DFT results

formula  space group  case  theory  ΔE_f [eV]
Sr2Ru2O7  Fd-3m  neutral missing oxygen atom (v_O), μ_O at the O-rich limit  r2SCAN  0.26
Sr2CoNbO6  Fm-3m  neutral missing oxygen atom (v_O), μ_O at the O-rich limit  r2SCAN  4.69
MgV3O4  I4/mmm  neutral V vacancy, V-rich  r2SCAN+U  0.60
Ti7MoN8  P-43m  neutral missing nitrogen atom (v_N), μ_N at the N-rich limit  r2SCAN  0.85